{"formula": "Ge(100) (2×1) dimer surface, one SH and one H per dimer, SH on the same-side atom of successive dimers", "case": "reaction S-H* + Si2Cl6 → S-Si(SiCl3)Cl2* + HCl (first ligand exchange; SiCl3 = trichlorosilyl), surface supercell of 1.28 nm²", "xc": "RPBE//r²SCAN+rVV10", "remark": "not checked against measurements", "reactant adsorption energy (negative if bound) [eV]": 0.26, "net reaction energy including product desorption, from separated reactants to separated products [eV]": 1.25, "ΔE_rxn from the separated reactants to the separated products, at the most favourable site found [eV]": 0.59, "energy change from separated reactants to products still adsorbed on the surface [eV]": 1.61, "desorption energy of the gaseous product [eV]": -0.36}